Computed values

We ran HSE06 on a vacancy–Y defect pair (v_O–Y_Zr) in ordered Hf0.5Zr0.5O2 (Pc) (polar orthorhombic phase, Hf and Zr in alternate (001) planes, charge 0, spin 1/2, on the O site with 1 Hf and 2 Zr at a mean 2.11 Å, about C1 symmetry, nucleus: Zr with 6 O at 2.01 to 2.25 Å, 3.59 Å from the atom with the most spin) and found that its N_f↑ − N_f↓ in the atom's PAW sphere is 0.001 electrons.

We ran HSE06 on C on O's site next to Si on Zr's site in monoclinic ZrO2 (P21/c) (charge +3, spin 1/2, on the O site with 3 Zr at a mean 2.09 Å, about C1 symmetry, nucleus: Zr with 6 O at 2.02 to 2.26 Å and 1 C at 2.73 Å, 2.73 Å from the atom with the most spin) and found that its N_f↑ − N_f↓ in the atom's PAW sphere is 0.001 electrons.